Simulation summary

LiCdScF6 [P-31c] by DFT-r2SCAN → ΔH$_f$ -3.41 eV/atom
Hg$_3$Cu$_6$As$_4$S$_{12}$ [R3, no. 146] by DFT-r2SCAN → avg. Bader vol. (Cu) 13.7 Å^3, avg. Bader vol. (Hg) 23.8 Å^3, avg. Bader vol. (As) 20.7 Å^3, avg. Bader vol. (S) 22.9 Å^3
barium lanthanum indium selenide Ba$_3$LaInSe$_6$ [R$\bar{3}$c, no. 167] by r²SCAN+rVV10 → electron effective mass 0.38 m_e
AgAsO$_2$ [C2, no. 5] by DFT-r2SCAN → DOS effective mass m$_d$* of the conduction band 2.5 m_e, N$_C$ (300 K) 1e+20 cm^-3, energy separation between the two lowest conduction bands 0.55 eV, hole effective mass m$_h$* 1.9 m_e, hole DOS effective mass 3.1 m_e, effective valence band density of states (300 K) 1.4e+20 cm^-3
Sc-Ni-Ag compound Sc$_3$NiAg [Fmmm, no. 69] by DFT-r2SCAN → 450 nm reflectance 43 %, 550 nm reflectance 43 %, 633 nm reflectance 54 %, 650 nm reflectance 55 %
Ca$_3$Mn$_2$Ge$_3$O$_{12}$ garnet [I4$_1$/a, no. 88] by r²SCAN+U → DOS effective mass m$_d$* of the conduction band 11 m_e, N$_C$ (300 K) 8.8e+20 cm^-3, energy of the next same-spin conduction band above the lowest conduction band 0.00 eV, hole effective mass m$_h$* 24 m_e, hole DOS effective mass 14 m_e, effective valence band density of states (300 K) 1.3e+21 cm^-3
C$_9$H$_5$NO$_3$ [Pbcn, no. 60] by r²SCAN+rVV10 → splitting of the top two valence bands 0.00 eV
Cs3ScS3 [C2/m] by r²SCAN+rVV10 → avg. Bader vol. (Cs) 40.2 Å^3, avg. Bader vol. (Sc) 11.7 Å^3, avg. Bader vol. (S) 41.0 Å^3
PtPdTeO$_6$ [P$\bar{3}$1c, no. 163] by DFT-r2SCAN → Neel temperature 120 K, mean-field transition temperature T$_{MF}$ 141 K, asymptotic Curie temperature -185 K, width of the magnon spectrum 45 meV, maximum spin-wave velocity 31 km/s, minimum spin-wave velocity 21 km/s
NaBiWO4(SO4) [I-4] by DFT-r2SCAN → electron mass m* in the basal (ab) plane 1.1 m_e, electron effective mass along the c axis 9.4 m_e
titanium gallium nitride Ti$_{10}$Ga$_6$N [P$\bar{3}$1m, no. 162] by DFT-r2SCAN → ΔH$_f$ -0.70 eV/atom
magnesium titanium sulfide MgTi$_6$S$_{12}$ [C2/m, no. 12] by DFT-r2SCAN → 450 nm reflectance 24 %, 550 nm reflectance 36 %, 633 nm reflectance 38 %, 650 nm reflectance 37 %
KBCF$_6$ [P2$_1$/c, no. 14] by DFT-r2SCAN → DOS effective mass m$_d$* of the conduction band 0.98 m_e, N$_C$ (300 K) 2.4e+19 cm^-3, energy separation between the two lowest conduction bands 0.12 eV, hole effective mass m$_h$* 26 m_e, hole DOS effective mass 16 m_e, effective valence band density of states (300 K) 1.6e+21 cm^-3
C$_{14}$H$_{10}$CoN$_6$O$_4$ [Cc, no. 9] by r²SCAN+rVV10 → energy above the convex hull 239 meV atom⁻¹, cohesive energy 5.24 eV/atom, crystallographic density D$_x$ 1.70 g/cc
barium rhenium fluoride Ba$_2$ReF$_8$ [C2/m, no. 12] by DFT-r2SCAN → DOS effective mass m$_d$* of the conduction band 26 m_e, N$_C$ (300 K) 3.4e+21 cm^-3, energy of the next same-spin conduction band above the lowest conduction band 0.21 eV, hole DOS effective mass 27 m_e, effective valence band density of states (300 K) 3.6e+21 cm^-3, E(VB) − E(VB−1) in the spin channel of the valence-band maximum 0.04 eV
C$_{12}$H$_{16}$N$_2$O$_{12}$ [P$\bar{1}$, no. 2] by r²SCAN+rVV10 → electric field gradient (EFG) V$_{zz}$ at nitrogen nuclei -8.59 ×10²¹ V/m², η of the EFG at N 0.46, magnitude of C$_Q$(N) 4.24 MHz, highest NQR transition frequency for N 3.67 MHz
LaTiSe3 [Pnma] by DFT-r2SCAN → calculated bandgap energy 0.48 eV
La2Pt6Sb [C2/m], 121Sb Mössbauer spectrum by DFT-r2SCAN → antimony isomer shift referenced to InSb 2.81 mm/s, Sb quadrupole interaction eQV_zz -1.39 mm/s, electric field gradient (EFG) V$_{zz}$ at antimony nuclei 3.17 ×10²¹ V/m², η of the EFG at Sb 0.45
Zr-Pd-Al compound Zr$_6$PdAl$_2$ [P$\bar{6}$2m, no. 189] by DFT-r2SCAN → 4d-projected electron count per Zr site in the occupied bands 3.0, Zr 4d-band center vs. E$_F$ (occupied states) -1.43 eV, 4d-projected electron count per Pd site in the occupied bands 9.1, Pd 4d-band center vs. E$_F$ (occupied states) -4.27 eV, 3p-projected electron count per Al site in the occupied bands 2.3, Al 3p-band center vs. E$_F$ (occupied states) -1.97 eV
Mo-Ir compound MoIr$_3$ [P6$_3$/mmc, no. 194] by DFT-r2SCAN → volume-normalized absorption cross section of a small nanosphere in water (400–700 nm) 5.9 μm²/μm³, volume-normalized absorption cross section of a small nanosphere in water (700–1350 nm) 3.4 μm²/μm³
Ti-V-Ru compound Ti$_2$V$_3$Ru [R$\bar{3}$m, no. 166] by DFT-r2SCAN → (ρλ)_max (worst transport axis) 18.2 ×10⁻¹⁶ Ω m²
silver neptunium oxide AgNp$_4$O$_{12}$ [P$\bar{1}$, no. 2] by DFT-r2SCAN → total spin mag. moment incl. SO coupling 0.91 μB per formula unit
KHfH2Cl8 [P-1] by r²SCAN+rVV10 → nearest-neighbour H–Cl distance 1.31 Å, nearest-neighbour Hf–Cl distance 2.41 Å, nearest-neighbour K–Cl distance 3.11 Å
manganese gallium boride Mn$_5$Ga$_2$B$_2$ [Cmce, no. 64] by DFT-r2SCAN → ΔH$_f$ -0.23 eV/atom